Calculated properties

* Hf4S3Se4Te [Pm], neutral Se-on-S antisite (site 3 of 3), 24-atom cell, from the pure elements: rVV10 formation enthalpy 0.66 eV
* Ba3Au4Al4 [I-42m], neutral Al vacancy, 33-atom cell, from the pure elements: PBEsol formation enthalpy 0.88 eV
* HfZrTaS₆ [P312], neutral interstitial Ta (Taᵢ), 27-atom supercell, elemental reference states: rVV10 formation enthalpy -0.15 eV
* Mg7Sc [Fm-3m], neutral Sc vacancy, 64-atom cell, Sc-rich: HSE06 (remark: doubtful: it includes the strain energy of another functional's geometry) formation enthalpy 0.96 eV